4H-SiC, pair made of substitutional chlorine on the carbon site and substitutional vanadium on the silicon site, 4H polytype, charge +2, spin 1, on the quasi-cubic site of C and the quasi-cubic site of Si, about C3v symmetry, nucleus: C with 4 Si at 1.93 to 1.96 Å and 1 V at 2.41 Å, 2.41 Å from the atom with the most spin / r2SCAN on HSE06 geometries (remark: in a test radical the isotropic part was over 25% off the all-electron value) / ¹³C isotropic hyperfine parameter a_iso: -0.61 MHz / ¹³C anisotropic hyperfine parameter b (A∥ = a + 2b): 0.17 MHz
C (space group Fd-3m), nitrogen–vacancy centre (N(C)–V(C)), charge 0, spin 1/2, about Cs symmetry, nucleus: C with 4 C at 1.53 to 1.55 Å, 2.42 Å from the atom with the most spin, mean of 2 alike, the lower in isotropic coupling's size of 2 such / DD-PBE0 on HSE06 geometries (remark: may be spin-contaminated) / ¹³C isotropic hyperfine parameter a_iso: 31.6 MHz / ¹³C anisotropic hyperfine parameter b (A∥ = a + 2b): 4.77 MHz / spin density integrated over the atom's Voronoi cell: 0.037 electrons